When the reaction Al(OiPr)2* + F* → Al vacancy + AlF(OiPr)2(g) at a top Al atom (originally bonded to 6 F) on (01-12) surface of α-AlF3 at its hexacoordinate site (1.92 nm² surface cell) is calculated with ωB97M-V//r2SCAN+rVV10 (remark: not checked against measurements; a state may be metastable), the energy change on desorption of the etch product is 6.15 eV.
When an O atom (bonded to 1 In, 1 Ga and 2 Zn at 1.86 to 2.16 Å) in amorphous multicomponent oxide with In, Ga and Zn cations in a mole ratio of 5:1:3 (sample 5, generated by quenching, no defect introduced) is calculated with LAK on r2SCAN geometries (remark: such values missed their lab check; a learned potential made the glass), the C_Q(¹⁷O) is -1.98 MHz.
When a surface Hf atom (bonded to 6 O, and to N of the adsorbate; 1.5 Å below the adsorbate-free surface's top heavy atom; one of 2 alike) beside intact adsorbed W(NtBu)2(NMe2)2 on hydroxylated monoclinic HfO2(-111), with 2.3 terminal OH and 2.3 bridging OH per nm² (coverage 0.57 per nm²) is calculated with PBEsol ΔSCF on r2SCAN+rVV10 geometries (remark: its lab check passed, but had no case like this; its calibration, in a metal, may not carry over; at best metastable, as a reacted form is lower; less sure for a transition metal in a compound), the Hf 4f7/2 BE (vs. E_vac of the adsorbate-free surface, one-point calibration to experiment) is 20.91 eV.
When Cr replacing Ga in CuAu-I ordered InGaAs2 [P-4m2, No. 115] (net magnetization 3 μB (q = 0), 4 μB (q = -1)) is calculated with HSE06 (remark: from an extrapolated curve; such barriers missed their lab check, and real ones can be far lower), the classical h⁺ capture barrier (CCD curve crossing, q_initial = -1) is 0.11 eV.
We ran ωB97M-V/SMD//B3LYP-D4 on the second transition state in the aqueous oxidation of the Si-Si bond of Si(OH)2-Si on an edge of a ten-atom cage cut from silicon and capped with H, as on a (100) face (a cluster model of silicon) by H2O2 with NH3 (3 further explicit waters, etchant at 1 mol/L, its parts already together, multistep oxidation; at this point: Si-O forms, Si-Si breaks, O-O breaks and H transfer) and found that its bond order (Wiberg) of the Si–Si linkage to the departing fragment is 0.63, its q_IAO(central Si) is 1.27 e and its IAO partial charge of the leaving silicon atom is -0.05 e.
We ran r2SCAN on the 14 O atoms (those within 4 Å of the defect) at an O vacancy holding one H (charge -1; as H on metal; the missing O was bonded to 2 In and 2 Ga; nearest metals In at 1.9 Å, Ga at 2.1 Å, In at 2.2 Å, Ga at 2.3 Å and Ga at 3.4 Å) in amorphous In-Ga-O with In:Ga = 2:1 (remark: not checked against measurements; a learned potential made the glass; it may ionize in a larger cell; metals trap two of the electrons, and in HSE06 such forms are almost never as stable as charge +1; includes a lasting rearrangement of the glass; without the cell's charged background, about 0.2 eV higher per unit of positive charge) and found that its average defect-induced change in the initial-state O 1s binding energy of the same atoms is -0.03 eV.
When the reactant complex of the gas-phase protolysis NiCp2 + CH3C(O)OH → Ni(CH3C(O)O)Cp + CpH (triplet) is calculated with r2SCAN-D4//ωB97X-D3(BJ) (remark: not checked against measurements), the enthalpy change from the free reactants at 298 K is -19.7 kJ/mol.
When Pd replacing Zn in Zn4SeS3 [P-43m, No. 215] (atomically ordered alloy) is calculated with HSE06 (remark: less sure for a partly filled d or f shell; a charge may not be stable; the host's gap may be too narrow), the transition level ε(-1/-2) measured from the VBM is 2.74 eV and the transition level ε(-1/-2) measured down from the CBM is 0.30 eV.
We ran PBEsol ΔSCF on r2SCAN+rVV10 geometries on a C atom (in C4H12NSi; bonded to 3 H and N; one of 2 alike) of reacted SiMe3(NMe2) (split into C4H12NSi (on Al and O) and CH3 (on Al)) on clean amorphous Al2O3 surface (0.90 nm⁻² coverage) (remark: not checked against measurements; one small patch, and a learned potential made the glass; other products may be lower) and found that its C 1s binding energy shift vs. C bound to 3 H and N in gas-phase DMATMS is 0.50 eV.
When the etch step (*O)2Si(OH)2 + H2O(g) → (*O)Si(OH)3 + *OH (H2O breaking the Si-O back bond; once the site has reacted with 1 H2O) on SiO2 (amorphous, free surface OH: 1.4 nm⁻²) (initial d(Si-O) = 1.61, 1.63, 1.63, 1.64 Å at the reacting Si, 1.61 Å bond broken, cell area 1.45 nm²) is calculated with rev-vdW-DF2//r2SCAN+rVV10 (remark: r2SCAN+rVV10 missed its lab check on barriers; one patch of a glass that a learned potential made; one site of one small amorphous model; the surface is metastable, as it has a lower form), the activation energy from the adsorbed state is 1.52 eV, the transition-state energy relative to the separated reactants is 0.83 eV and the reverse barrier is 1.22 eV.
When He bound to a monovacancy in Ti [P63/mmc, No. 194] (1 bar He, equilibrium vacancies, compound phases excluded) is calculated with PBEsol on rescaled r2SCAN geometries (remark: not checked against measurements), the log₁₀ c_eq (dissolved He atoms per host atom, T = 100 °C) is -55.1, the log₁₀ c_eq (dissolved He atoms per host atom, T = 400 °C) is -32.7 and the log₁₀ c_eq (dissolved He atoms per host atom, T = 800 °C) is -22.3.
We ran r2SCAN with a full core hole on an O atom (of a hydroxyl; neighbours Zn at 2.01 Å (which has 4 O), Zn at 2.08 Å (4 O), Zn at 2.14 Å (5 O); H at 0.974 Å; 0.97 Å from the defect) at interstitial H (charge +1; as a hydroxyl; nearest metals Zn at 2.5 Å, Zn at 2.5 Å, Zn at 2.5 Å, Zn at 2.6 Å and Zn at 2.8 Å) in amorphous In-Ga-Zn oxide (In:Ga:Zn = 5:1:6) (1 eV broadening, energy scale calibrated to ZnO's measured peak) (remark: such values missed their lab check; a learned potential made the glass; includes a lasting rearrangement of the glass) and found that its E_onset (O K-edge, σ = 0.25 Mb) is 533.92 eV, its centre of gravity of the oxygen K-edge X-ray absorption spectrum over 528–548 eV is 539.04 eV and its O K-edge NEXAFS peak energy (sole peak) is 537.0 eV.
We ran rev-vdW-DF2 on adsorbed SiH3SiH2SiH2 on Si-terminated TaSi2(10-12) carrying 6.5 pre-adsorbed I per nm² (surface cell area 1.53 nm²) (remark: an adsorbed state may be short-lived; the search may have missed a lower arrangement of the layer) and found that its adsorbate net charge from Bader charge analysis is -0.05 e, its Δφ on adsorption is 0.05 eV and its ω_max of the adsorbate (harmonic) is 2193 cm⁻¹.
When an ordered monolayer of the amine C8H19N (R-NH2 → RNH2*, R = octyl) on bare β-Ga2O3(010) (2.91 × 10¹⁴ molecules/cm², 2 per cell) is calculated with optB88-vdW on rev-vdW-DF2 geometries (remark: not checked against measurements; the uncoated surface has a lower, rebuilt form; includes a rearrangement of the surface), the reaction energy per molecule relative to the uncoated surface and gas-phase molecules (negative = favorable) is -2.60 eV.
When ZrN [Fm-3m, No. 225] (uniaxial strain ε_zz, z ⊥ (111), ε_xx = ε_yy = ε_xy = 0) is calculated with r2SCAN, the dilatation at 1.2% applied strain in tension is 1.2 %, the dilatation at 3% applied strain in tension is 3.0 %, the dilatation at 6% applied strain in tension is 6.0 %, the dilatation at 9% applied strain in tension is 9.0 %, the dilatation at 12% applied strain in tension is 12.0 % and the dilatation at 15% applied strain in tension is 15.0 %.
When substitutional bismuth on an zirconium site in a-Zr41Si11N48 (average over sites) is calculated with PBEsol on r2SCAN geometries (remark: not checked against measurements; a learned potential made the glass; some hops differ from the host atom's; sites were chosen for an easy hop of the host's atom), the energy gained on bringing a Zr vacancy from far away to a neighbouring site is -0.13 eV.
We ran r2SCAN on the complex formed by Na replacing Cd and the Te vacancy in CdTe (charge state -1) (remark: such values missed their lab check, which had only other elements) and found that its average change in cadmium 3d binding energy from its perfect-crystal value for 2 atoms 2.7 Å from the defect center (initial-state approximation) is -0.31 eV, its tellurium 3d initial-state core-level shift (CLS) in binding energy with respect to the pristine crystal, for the one atom with the lower value among 2 inequivalent types 3.7 Å from the center of the defect is -0.71 eV, its initial-state Te 3d core-level binding energy shift relative to the pristine crystal, averaged over 2 atoms at 3.7 Å from the defect center (higher value of 2 inequivalent site types at that distance) is -0.64 eV, its initial-state Cd 3d BE shift vs. pristine bulk (one atom, 4.0 Å from defect center) is 0.25 eV, its average change in tellurium 3d binding energy from its perfect-crystal value for 2 atoms 4.4 Å from the defect center (initial-state approximation) is -0.26 eV and its average change in tellurium 3d binding energy from its perfect-crystal value for 2 atoms 4.6 Å from the defect center (initial-state approximation) is -0.39 eV.
We ran rev-vdW-DF2 on the splitting of surface-bound SiH2I2 into surface-bound SiH2I and I on the Co/Si-terminated (100) face of CoSi already carrying 4.3 PF3 adsorbates per square nanometer (surface cell area 1.17 nm²) (remark: this method missed its lab check on clean surfaces' barriers; only an estimate, as no saddle converged) and found that its activation barrier relative to the adsorbed reactant is 1.25 eV, its reverse activation barrier from the separately adsorbed products is 1.95 eV and its E_TS − E(gas-phase reactant) is 0.32 eV.
We ran HSE06 ΔSCF on r2SCAN+rVV10 geometries on a surface Si atom (bonded to 3 Si, and to Sb of the adsorbate; level with the adsorbate-free surface's top heavy atom) beside the adsorbed product of the step Si-H* + Sb(NMe2)3 → Si-Sb(NMe2)2* + HNMe2 on (2×1)-reconstructed Si(100) surface with each dimer atom capped by one H (0.85 nm⁻² coverage) (remark: its lab check passed, but had no case like this; the product may have lower forms; less sure, as electrons probably drifted into a level that the hole pulls down) and found that its Si 2p3/2 BE (vs. E_vac of the adsorbate-free surface, one-point calibration to experiment) is 103.99 eV and its silicon 2p3/2 core-electron binding energy shift (ΔCEBE) from the same level in the substrate is 0.08 eV.
When O on N's site with added H near the interface of Si3N4 on the polar faces of GaN (6.0 Å deep in GaN, interface 2, N-face (000-1) GaN/Si3N4) is calculated with HSE06 (remark: one site in one model; this method missed its lab check), the Fermi contact coupling of 69Ga at the atom carrying the most spin, charge state +1 is 1873.8 MHz.
We ran HSE06 on r2SCAN geometries on an O atom (bonded to 2 In and 2 Zn; 3.82 Å from the defect) at an O vacancy holding one H (charge -1; as H on metal; the missing O was bonded to 1 In and 3 Zn; nearest metals Zn at 1.5 Å, Zn at 1.9 Å, In at 2.2 Å, Zn at 2.7 Å and Zn at 2.9 Å) in amorphous In-Zn-O with In:Zn = 1:3 (remark: such values missed their lab check; a learned potential made the glass; it may ionize in a larger cell; metals trap two of the electrons, and in HSE06 such forms are almost never as stable as charge +1) and found that its C_Q(¹⁷O) is 1.60 MHz.
We ran B2GP-PLYP-D3(BJ)//ωB97X-D3(BJ) on the gas-phase dissociative electron attachment e⁻ + BH(iPr)2 → BH(iPr) + iPr⁻ (remark: not checked against measurements) and found that its thermochemical onset at 0 K is 4.40 eV.
We ran harmonic transition-state theory on optB88-vdW//rev-vdW-DF2 on the reaction cyclo[CCHCHCHCH]* → CHCHCHCHC* on Al/Cu-terminated η2-CuAl(001) (axes b < c < a) (remark: the same calculation in rev-vdW-DF2 missed its lab check on barriers) and found that its 200 °C forward rate constant, log10(k/s⁻¹) is -12.8, its 300 °C forward rate constant, log10(k/s⁻¹) is -8.4, its 400 °C forward rate constant, log10(k/s⁻¹) is -5.3 and its lg(k_rev/s⁻¹) at 300 °C is -0.4.
We ran HSE06 on a Si dangling bond (backed by one Ge, one O and one Si) with Sb in place of the Si near the interface of SiO2 on Si0.5Ge0.5(001) strained to Si (distance from interface 2 into the Si0.5Ge0.5: 0.7 Å) (remark: one site in one model) and found that its total spin magnetic moment (q = -1) is 1 Bohr magnetons, its shortest bond length of the Sb atom, to Si, charge state -1 is 2.535 Å, its IAO charge of the Sb atom, charge state -1 is 0.19 e and its maximum Hirshfeld spin moment on a single atom (Sb), charge state -1 is 0.52 Bohr magnetons.
When F at the coincidence-lattice interface between Cu(111) and Si-terminated 3C-SiC(111) (one impurity atom per 0.72 nm², near-coincidence match of 13:9 surface cells, in-plane rotation 13.9°, misfit accommodated by straining SiC -1.4% and -1.4%) is calculated with PBEsol (remark: the same calculation in r2SCAN missed its lab check; an idealized interface, with no sites tried inside the SiC; the conductor would break within itself first; includes a transfer of charge that parted faces wouldn't have), the Rice-Wang change in work of separation per solute atom, solute on the SiC fracture surface (negative if embrittling) is -2.93 eV.
We ran PBEsol on fluorine interstitial at an edge dislocation with Burgers vector b = 1/2⟨111⟩ in Ta [Im-3m, No. 229] (b = 1/2⟨111⟩, line direction ⟨112⟩, slip plane (110), defect spacing of 8.0 Å along the line) and found that its F nearest-neighbour distance in bulk is 2.06 Å and its net charge on the fluorine atom from Löwdin population analysis, in the bulk is -0.29 e.
We ran PBEsol on an isolated Ru adatom on Cu(100) whose top layer contains W at a fraction of 1/4 (remark: not checked against measurements; a lower route may have been missed; a lower site may have been missed; the adatom is metastable, as it's lower once it enters or rearranges the surface; it may sink or react before it hops; the adatom is partly embedded, or the surface buckles under it; the added element's arrangement is assumed) and found that its lowest-barrier direction's hop activation energy is 0.629 eV.
When wurtzite ZnS (stress-free, uniform polarization reversal through the layered hexagonal structure) is calculated with PBEsol (remark: the same calculation in r2SCAN+rVV10 missed its lab check; real films switch at far lower fields), the ideal coercive field from the steepest point of the switching energy profile, forward is 38.4 MV/cm and the E_c (intrinsic, max. path slope, backward) is 39.0 MV/cm.
When PtCoO2 [R-3m, No. 166] (delafossite structure, loaded in tension along [10-10] with transverse and shear stresses relaxed) is calculated with PBEsol (remark: the same calculation in r2SCAN missed its lab check), the ideal tensile strength σ_ideal at the first Cauchy stress maximum is 32.4 GPa.
We ran LAK on r2SCAN geometries on an In atom (bonded to 5 O; 3.21 Å from the defect) at an O vacancy holding one H (charge -1; as H on metal; the missing O was bonded to 1 In, 2 Ga and 1 Zn; nearest metals Ga at 1.6 Å, Ga at 1.6 Å, Zn at 2.1 Å, In at 2.1 Å and In at 3.7 Å) in amorphous multicomponent oxide with In, Ga and Zn cations in a mole ratio of 2:1:1 (remark: such values missed their lab check, which had only other elements; a learned potential made the glass; it may ionize in a larger cell; metals trap two of the electrons, and in HSE06 such forms are almost never as stable as charge +1) and found that its ¹¹⁵In C_Q is -131 MHz.
We ran ωB97M-V//r2SCAN+rVV10 on aniline adsorbed on bare anatase TiO2(001) (associative (non-dissociative) adsorption at 0.78 nm⁻²) (remark: the real surface's reconstruction is left out; the surface is metastable, as it has a lower form; a bond of the surface opens) and found that its adsorption energy (negative if bound) is -2.02 eV.
When the reaction Hf-O + H2S → Hf-SH + H-O of one molecule with one Hf-O bond in HfSiO4 (amorphous) (one representative bond, d(Hf–O) = 2.06 Å, forming ∠Hf–O–Hf = 111° and 115°, attacked Hf bound to 6 O, leaving O to 3 Hf) is calculated with PBE0-D3(BJ) on r2SCAN+rVV10 geometries (remark: not checked against measurements; a learned potential made the glass; other bonds change too; the search is unsure in glasses with a metal), the pre-reactive complex energy relative to the separated reactants (free molecule and empty glass) is 0.72 eV.